Computed values

## surface reaction CHCHCHCO_ads → CCHCHCO_ads + H_ads on single-crystal Ru(0001)
RPBE//rev-vdW-DF2 results
activation energy from the adsorbed reactant: 0.28 eV

## surface reaction SiH2OH_ads → SiHOH_ads + H_ads on single-crystal Mo(110)
RPBE//rev-vdW-DF2 results
activation energy from the adsorbed reactant: 0.09 eV

## surface reaction CH2NH2_ads → CH2NH_ads + H_ads on single-crystal W(110)
r2SCAN+rVV10//rev-vdW-DF2 results
remark: the same calculation in rev-vdW-DF2 missed its lab check
activation energy from the adsorbed reactant: 0.95 eV

## the reaction CH3C* → CH2C* + H* on Al/Rh-terminated RhAl(110)
rev-vdW-DF2 results
remark: this method missed its lab check
activation energy from the adsorbed reactant: 0.63 eV

## elementary step *SiCl2OC(CH3)(CHC(CH3)(O)) → *acac + *SiCl2 over RuSi(110) (CsCl-type, Ru/Si-terminated), acac: acetylacetonate
RPBE//rev-vdW-DF2 results
activation energy from the adsorbed reactant: 1.09 eV

## Rh(CH2CHCH2)* → Rh(CH2CCH2)* + H* step on the Si-terminated RhSi(011) slab (MnP prototype, axes b < a < c)
RPBE//rev-vdW-DF2 results
remark: the barrier may be too low, as DFT didn't follow the whole path
activation energy from the adsorbed reactant: 1.41 eV

## the reaction Si2H6* → 2 SiH3* on Si/Ti-terminated C54-TiSi2(131) (axes a < b < c)
optB88-vdW//rev-vdW-DF2 results
remark: the same calculation in rev-vdW-DF2 missed its lab check
activation energy from the adsorbed reactant: 0.76 eV
saddle-point energy with respect to the gaseous reactant: -0.83 eV

## the reaction Ni(CH3CH(CH2)CH3)(tmeda)Cl* → Ni(tmeda)Cl* + CH3CH(CH2)CH3* on Al/Ni-terminated NiAl(110), tmeda: tetramethylethylenediamine
optB88-vdW//rev-vdW-DF2 results
remark: the same calculation in rev-vdW-DF2 missed its lab check
activation energy from the adsorbed reactant: 1.19 eV

## the reaction CH3C(CH2)(CH3)NH2* → CH3C(CH2)2NH2* + H* on Mo/N-terminated β-Mo2N(001)
optB88-vdW//rev-vdW-DF2 results
remark: the same calculation in rev-vdW-DF2 missed its lab check
activation energy from the adsorbed reactant: 0.77 eV

## splitting of adsorbed CH3C(CH2)CH3 into adsorbed CH3C(CH)CH3 and one hydrogen adatom on the silicon-terminated (10-11) plane of hexagonal MoSi2
r2SCAN+rVV10//rev-vdW-DF2 results
remark: the same calculation in rev-vdW-DF2 missed its lab check
activation energy from the adsorbed reactant: 0.78 eV
saddle-point energy with respect to the gaseous reactant: -0.75 eV

## fragmentation of adsorbed Al(CH3)Br into AlBr and CH3 adspecies on Al-terminated Al3Ti(110)
rev-vdW-DF2 results
remark: this method missed its lab check; the top lies below the separated reactants or products
activation energy from the adsorbed reactant: 0.45 eV

## the reaction cyclo[C(CCH)CHCHCHCH]* → cyclo[C(CCH)CCHCHCH]* + H* on Al/Co-terminated CoAl(110)
r2SCAN+rVV10//rev-vdW-DF2 results
remark: the same calculation in rev-vdW-DF2 missed its lab check; the slab's lower magnetic state isn't used
activation energy from the adsorbed reactant: 0.78 eV